First-principles data

crystal; case; functional; remark; long-range migration barrier from the deepest site (charge +1) [eV]
interstitial hydrogen in amorphous indium gallium zinc oxide (In:Ga:Zn = 2:2:1); N = 168 atoms, sample 2; HISS; "a learned potential made the glass; the activation energy is too high, to judge by measurements"; 1.84